DFT results

Crystal	Space group	Case	Method	WF [eV]
Al2RhFe(110)	No. 123	t_film = 6.2 Å	PBEsol	4.81